Hf2RuAl3 (R-3m), neutral Hf vacancy, 24-atom host supercell / N12 / N(E) within ~0.4 eV of EF: 0.714 states/eV per atom
Si3C (P-3m1), neutral C antisite on the Si site (next to 3 C), 32-atom host supercell / PBEsol+D3(BJ) / N(E) within ~0.4 eV of EF: 0.190 states/eV per atom
Zr4Ti3N7 (P-1), Ti-site Mo (site 2 of 2), 1 out of 6 / PBEsol / N(E) within ~0.4 eV of EF: 0.368 states/eV per atom
HfNb2C2 (C2/m), Hf-site Zr, 1 out of 7 / HSE06 / N(E) within ~0.4 eV of EF: 0.248 states/eV per atom
Mg3Ni2Ga (Fd-3m), neutral Ga vacancy, 24-atom cell / r2SCAN / N(E) within ~0.4 eV of EF: 0.527 states/eV per atom
Sn8Ge7Si (P1), Ge-site Al (site 6 of 7), 1 out of 14 / r2SCAN / N(E) within ~0.4 eV of EF: 0.131 states/eV per atom
ScHfPd6 (P4/mmm), Pd-site Cd (next to 4 Hf and 8 Pd), 1 out of 24 / HSE06 (remark: doubtful: the average over energy may be far from the value at the Fermi level itself, and can even change the other way) / N(E) within ~0.4 eV of EF: 0.126 states/eV per atom
CaYO4 (Cm) / PBEsol / N(E) within ~0.4 eV of EF: 0.798 states/eV per atom
Rh2ZnSn4 (R-3m) / AM05 / N(E) within ~0.4 eV of EF: 0.446 states/eV per atom
Y8Ge3TeSe4 (R-3m) / r2SCAN / N(E) within ~0.4 eV of EF: 0.243 states/eV per atom
Ca2Zn3Ga4Sn (C222), Zn-site Ni (8-fold site), 1 out of 9 / PBEsol / N(E) within ~0.4 eV of EF: 0.282 states/eV per atom
Ru5Ni3 (P3m1) / PBEsol+SOC / N(E) within ~0.4 eV of EF: 1.218 states/eV per atom